DFT results

Task: estimate the DFT (r2SCAN) result for MgLaSi$_2$ [I4$_1$/amd, No. 141].
Answer: average Bader volume per La atom 23.1 Å3, average Bader volume per Mg atom 8.7 Å3 and average Bader volume per Si atom 27.4 Å3

Task: estimate the DFT (r2SCAN) result for In$_2$Mg$_4$Y [P4$_2$/mnm, No. 136].
Answer: imaginary dielectric function ε$_2$ (interband only) at 0.5 eV 72, imaginary dielectric function ε$_2$ (interband only) at 0.75 eV 49, imaginary dielectric function ε$_2$ (interband only) at 1 eV 36, imaginary dielectric function ε$_2$ (interband only) at 1.25 eV 30, imaginary dielectric function ε$_2$ (interband only) at 1.5 eV 30 and imaginary dielectric function ε$_2$ (interband only) at 2 eV 24